Simulation summary

We ran r2SCAN on r2SCAN+rVV10 geometries on an N atom (in C6H16NSi; bonded to 2 C and Si) of reacted SiH3(NiPr2) (split into C6H16NSi (on Hf and O) and H (on Hf)) on bare monoclinic HfO2(001) (coverage 0.95 per nm²) (remark: the surface is metastable, as it has a lower form; other products may be lower) and found that its net Bader charge of the nitrogen atom in the ground state is -1.56 e, its q_Bader(N) with the core hole (hole charge included) is -1.34 e and its ΔN_Bader of the adsorbate (core-hole state minus ground state, overestimates charge transfer) is 0.13.